First-principles data

HSE06 ΔSCF on r2SCAN+rVV10 geometries gives a C atom (in C8H24N4O3Ta; bonded to 3 H and N; one of 7 alike) of the adsorbed product of the step O-Ta(NMe2)4* + O3 → O-Ta(NMe2)3(NMeCH2-OOOH)* (earlier: Ta(NMe2)5 binds at O-H and loses NMe2 as HNMe2) on hydroxylated α-cristobalite SiO$_{2}$(101) (single silanols, 4.9 OH/nm²) (0.61 nm⁻² coverage) (remark: its lab check passed, but had no case like this; the product may have lower forms) a C 1s core ionization energy (relative to the vacuum level of the surface with no adsorbate, calibrated using one experimental peak) of 291.08 eV.
HISS gives silicon at the aluminum position next to the hydrogen interstitial in corundum (Al$_{2}$O$_{3}$) (total magnetic moment 1 μB for q = -1 and 0 μB for q = -2, metastable configuration at q = -1) (remark: it has rearranged away from the named sites; such values missed their lab check) an emission FWHM at 0 K for hole capture in charge state -2 of 0.91 eV.
r2SCAN+rVV10 predicts that the etch step (*Ge)2(*GeF)GeF + Br(g) → (*Ge)2GeBrF + *GeF• (Br• breaking the Ge-Ge dimer bond) on Ge(100)(2×1)-F, one F atop each dimer atom (1.28 nm² slab cell) (remark: not checked against measurements; without the halogen atom's spin-orbit coupling) has a reaction energy relative to the separated reactants of -2.15 eV.
rev-vdW-DF2 predicts that gaseous Os(C12H13)(C5Me5) (C12H13 has SMILES CC1(C)C=CC=C2C=CC=C[C-]21) (from the crystal with space group P21/c, Z = 4 per primitive cell, hypothetical packing taken from the Ru analogue) has a magnitude of the molecular dipole of 1.86 D and a d$_{avg}$(Os–C) of 2.215 Å.
DFT-r2SCAN predicts that an O atom (bonded to 2 Ga; 3.75 Å from the defect) at interstitial H (charge -1; as a hydroxyl; nearest metals Ga at 2.4 Å, Ga at 2.5 Å, Ga at 2.7 Å, Ga at 2.7 Å and Ga at 2.8 Å) in amorphous Ga2O3 (remark: not checked against measurements; a learned potential made the glass; metals trap two of the electrons; without the cell's charged background, about 0.2 eV higher per unit of positive charge; with the core hole its sign may differ) has an initial-state O 1s core-level shift (CLS) from the mean O binding energy in the defect-free film of -1.01 eV and an initial-state O 1s core-level binding energy shift relative to the same atom in the defect-free structure of 0.09 eV.
harmonic transition-state theory on r2SCAN+rVV10//rev-vdW-DF2 predicts that the reaction Hf(N(CH3)2)4(NH2)* → Hf(N(CH3)2)4(NH)* + H* on Hf/N-terminated HfN(100) (remark: the same calculation in rev-vdW-DF2 missed its lab check on barriers) has a log10(k$_{1}$/s⁻¹), forward step, T = 200 °C of 2.2, a log10(k$_{1}$/s⁻¹), forward step, T = 300 °C of 4.1, a log10(k$_{1}$/s⁻¹), forward step, T = 400 °C of 5.4 and a log10 of the reverse rate constant in s⁻¹ at 300 °C, per site at unit coverages of -5.2.
transition-state theory with Eckart tunneling on ωB97M-V//ωB97X-D3(BJ) predicts that the homogeneous gas reaction in which Ti(CH$_{3}$)Cl$_{3}$ and SiH$_{2}$Cl$_{2}$ swap ligands to yield TiHCl$_{3}$ and SiHCl$_{2}$CH$_{3}$ (remark: not checked against measurements) has a base-10 logarithm of the high-pressure-limit probability of reaction per collision at 100 °C of -22.7, a base-10 logarithm of the high-pressure-limit probability of reaction per collision at 200 °C of -19.3, a base-10 logarithm of the high-pressure-limit probability of reaction per collision at 300 °C of -17.1 and a base-10 logarithm of the high-pressure-limit probability of reaction per collision at 400 °C of -15.6.
LAK on r2SCAN geometries predicts that I-doped SnO$_{2}$ (P42/mnm, 3.12% of O sites substituted, 1.7×10²¹ cm⁻³) (dopants neutral and periodically arranged, cell fixed at undoped r2SCAN, Wyckoff site symmetry m, no SOC) (remark: not checked against measurements; the host is distorted throughout the cell; another form is close in energy, and other methods may prefer it) has a Fermi level position above the CBM (pristine host, same electron density, compensating jellium) of 1.542 eV.
rev-vdW-DF2 predicts that NH* dissociation into H* and N* on Rh(211) with 9.4 preadsorbed NH per nm² (slab cell with a surface area of 1.07 nm²) (remark: this method missed its lab check on clean surfaces' barriers; the layer rearranges into a higher form than its reference, and a lower one may exist) has an E$_{a}$ of the reverse step, with the products adsorbed apart as the reference of 0.55 eV.
RPBE on rescaled r2SCAN geometries gives the substitutional Ti-Ti pair on Co sites in Co in Fm-3m (FM pair in a 108-site supercell, 4.98 Å apart, on sites 4.97 Å apart, 1 host neighbour(s) in common) (remark: the same calculation in r2SCAN missed its lab check on indium's pairs in Cu and Ag) a binding energy E$_{b}$ (positive values indicate an attractive interaction) of 0.027 eV.
rev-vdW-DF2 gives untwisted (0°) bilayer GaS under in-plane interlayer translation from AbbA BccB to AbbA CaaC (layers pressed together at 2 GPa, registry given from bottom to top, anions as capital letters) (remark: not checked against measurements; this method probably binds layers somewhat too strongly) an energy barrier to lateral sliding of the layers of 28.63 meV per unit cell and an area-normalized sliding barrier of 2.550 meV/Å².
DFT-r2SCAN gives B on Si's site next to interstitial Mn in diamond cubic Si in Fd-3m (charge 0, Cs but nearly C3v symmetry, local vibrational mode: the 3rd highest of 3) (remark: less sure, as it changed much in a smaller cell) a mode kinetic energy fraction on the defect B of 0.50, a kinetic energy fraction of the mode localized on the larger contributor of the 2 Si neighbors at 2.15 Å from the defect B of 0.09, a kinetic energy fraction of the mode localized on the smaller contributor of the 2 Si neighbors at 2.15 Å from the defect B of 0.09, a fraction of the mode's kinetic energy on a Si atom 2.13 Å from the defect's B atom of 0.03 and an angle of the mode eigenvector to a ⟨110⟩ axis at the defect's boron atom of 2 degrees.
PBEsol ΔSCF on r2SCAN+rVV10 geometries predicts that a C atom (bonded to 3 H and C) of intact adsorbed RuCpEt(CO)2 on (-111)-oriented monoclinic HfO$_{2}$ after surface hydroxylation (2.3 × 10¹⁴ terminal and 2.3 × 10¹⁴ bridging OH groups/cm²) (0.76 nm⁻² coverage) (remark: not checked against measurements) has a core-level C 1s binding-energy shift (relative to C bonded to 3 H and C in gaseous RuCpEt(CO)2) of -0.50 eV.
DD-PBE0 on HSE06 geometries predicts that carbon at the nitrogen position next to zirconium at the aluminum position in w-AlN (charge +1, spin 1/2, about C3v symmetry, nucleus: N with 4 Al at 1.89 to 1.90 Å, 2.94 Å from the atom with the most spin, mean of 3 alike) (remark: the sign means little, as η is near 1) has a ¹⁴N nuclear quadrupole coupling constant of 0.18 MHz.
LAK on r2SCAN geometries predicts that a Zn atom (bonded to 4 O; 3.92 Å from the defect) at an O vacancy with one H 3.2 Å away (charge -1; as H on metal; the missing O was bonded to 4 Zn; the metals nearest to the vacant site are Zn at 1.5 Å, Zn at 1.6 Å, Zn at 2.0 Å, Zn at 2.7 Å and Zn at 3.2 Å) in amorphous In-Zn oxide (In:Zn = 1:3) (remark: such values missed their lab check; a learned potential made the glass; it may ionize in a larger cell; metals trap two of the electrons, and in HSE06 such forms are almost never as stable as charge +1) has a ⁶⁷Zn C_Q of 19.6 MHz.
DFT-r2SCAN gives the recoil ejection of H from the surface of clean Mo(110) surface after addition of 21.5 H/nm² (H recoil perpendicular to and away from the surface, outermost site, 2 H–Mo surface bonds, cell area 0.84 nm², 0 K) (remark: this method missed its lab check on differences between elements' cohesive energies) a vertical dissociation energy for removing a neutral hydrogen atom at fixed geometry of 2.63 eV.